First-principles data

At the HISS + transition-state theory with r²SCAN prefactors level, hydrogen interstitial in low-density a-InGaZnO$_4$ with a density of 5.24 g cm⁻³ (168-atom sample no. 7) (remark: a learned potential made the glass; the activation energy is too high, to judge by measurements) shows an effective activation energy of defect diffusion, charge state +1, 100 to 400 °C of 1.50 eV and a log10 of the pre-exponential factor of the diffusion coefficient in cm²/s, q = +1, from 100 to 400 °C of -0.3.
At the HSE06 (relaxed in HSE06) + transition-state theory with r²SCAN prefactors level, H interstitial in 4:2:3 (In:Ga:Zn) amorphous In-Ga-Zn oxide (mean over samples) (remark: a learned potential made the glass; the activation energy is too high, to judge by measurements) shows an effective activation energy of defect diffusion, charge state +1, 100 to 400 °C of 1.44 eV.
At the DD-PBE0 + transition-state theory with r²SCAN prefactors level, oxygen vacancy in amorphous indium–zinc oxide (In:Zn atomic ratio 5:1) (174-atom sample no. 1) (remark: a learned potential made the glass; not checked against measurements) shows an effective activation energy of defect diffusion, charge state +2, 100 to 400 °C of 1.22 eV and a log10 of the pre-exponential factor of the diffusion coefficient in cm²/s, q = +2, from 100 to 400 °C of -1.8.
According to DD-PBE0 + transition-state theory with r²SCAN prefactors, interstitial H in amorphous Ga-Zn oxide (Ga:Zn = 1:5) (150-atom sample no. 7) (remark: a learned potential made the glass; the activation energy is too high, to judge by measurements) has an effective activation energy of defect diffusion, charge state +1, 100 to 400 °C of 1.36 eV and a log10 of the pre-exponential factor of the diffusion coefficient in cm²/s, q = +1, from 100 to 400 °C of -1.1.